* tetragonal Y2NiGa [P4/mmm, tetragonal]: LDA formation energy -0.51 eV per atom
* LaTeF [P4/nmm]: r2SCAN formation energy -3.04 eV per atom
* tetragonal GeSi6C [P-42m, tetragonal]: MACE-MPA-0 (machine-learned potential) formation energy 0.18 eV per atom
* orthorhombic HfWTi2C4 [Pmmm, orthorhombic]: AM05 (remark: doubtful: it includes the strain energy of another functional's geometry) formation energy -0.74 eV per atom
* trigonal ZrVBr6 [P-31m, trigonal]: optPBE-vdW formation energy -1.52 eV per atom
* Mg3GaN [Pm-3m]: SevenNet-l3i5 (machine-learned potential) formation energy -0.41 eV per atom
* cubic TiIrRhCu [F-43m, cubic]: RPA@r2SCAN formation energy -0.50 eV per atom
* tetragonal Ru2AgGa4 [I4/mmm, tetragonal]: PET-OMat-S (machine-learned potential) formation energy -0.11 eV per atom